Calculated properties

A nearest-neighbor Mg_Ga–Be_Ga pair in wurtzite GaN (charge -1, spin 1/2, about C1 symmetry, nucleus: Ga with 4 N at 1.94 to 1.96 Å, 3.43 Å from the atom with the most spin) was studied in PBEsol on HSE06 geometries, where its ⁶⁹Ga quadrupole coupling constant equals -8.65 MHz and its ∫(ρ↑ − ρ↓) dV over the atom's Voronoi cell equals -0.001 electrons.